DFT results

Compound; Symmetry; lab value; Functional; Remark; E_form [eV/atom]
orthorhombic Cd3STe2; #44; -; PBEsol; -; -0.44
monoclinic Sr2PdGe2; #12; -; r2SCAN+SOC; doubtful: it includes the strain energy of another functional's geometry; -0.74
Lu2AuCu; Pmc21; -; r2SCAN; -; -0.61
monoclinic MgSiPAs; #9; -; HSE06; -; -0.45
Sc4InAl3N8; R3m; -; rSCAN; doubtful: it includes the strain energy of another functional's geometry; -1.58
Ba2SiO2S2; P21/m; -; HSE06; -; -2.45
monoclinic Ti2HgCl4; #12; -; BEEF-vdW; doubtful: it relaxed to a cell whose proportions differ from the given one's by over 8%; -1.35
monoclinic ordered As2Te0.5S2.5; #8; -; PET-OMat-S+D3(BJ) (machine-learned potential); -; -0.16
Y4Ru2Ag; R-3m; -; vdW-DF3-opt2; doubtful: it includes the strain energy of another functional's geometry; -0.33
hexagonal ordered Mg0.25Cd0.75B2; #191; -; SevenNet-0 (machine-learned potential); -; 0.27
monoclinic Na5AuBr3Cl; #8; -; SOGGA; -; -1.29
rhombohedral YSc3Ru6Ni2; #160; -; MACE-MPA-0 (machine-learned potential); -; -0.38
monoclinic Pt2Ni8Ga; #12; -; PBEsol; -; -0.15
monoclinic ordered AgTe0.5S1.5; #9; -; HSE06; -; -0.10
trigonal Mg2SiO4; #164; Mg2SiO4 (forsterite, Pnma): formation enthalpy -2177 kJ/mol (298.15 K); r2SCAN+D3(BJ); -; -3.11
orthorhombic WMo2Ge6; #69; -; r2SCAN; -; -0.03
tetragonal SrCaMg8Ge6; #139; -; HSE06; doubtful: it includes the strain energy of another functional's geometry; -0.40
Nb3Ni5Sb5; C2; -; r2SCAN; -; -0.37
monoclinic ordered Hf2.5Zr0.5Co; #8; -; r2SCAN+rVV10; -; -0.15
orthorhombic RaMg2S3; #71; -; HSE06; -; -1.77
monoclinic Hf3Zr3Fe8In2; #8; -; HSE06; -; 0.28
Ti2V2SiC2; C2/m; -; PBEsol; -; -0.50
hexagonal Sc3RuGa2Al3; #189; -; PBEsol; -; -0.68
CdIn4P4Se; R3m; -; PBEsol; -; -0.26
Ti2WAl9; Fmmm; -; r2SCAN; -; -0.38
rhombohedral PdAu2; #166; -; PET-MAD-S 1.6 (machine-learned potential); -; -0.03
orthorhombic CdSiN2; #33; -; SevenNet-0 (machine-learned potential); -; -0.58
orthorhombic Cs2K4I5Br; #38; -; r2SCAN; -; -1.85
tetragonal CdHgGeSiP4; #82; -; LDA; -; -0.11
monoclinic Ta4Mo2C5; #5; -; PBEsol; -; -0.50
tetragonal Ba2MnO4; #139; -; vdW-DF-cx; "not the ground state; doubtful: it includes the strain energy of another functional's geometry"; -2.67
monoclinic PtSn2; #14; -; PET-OMat-S (machine-learned potential); -; -0.43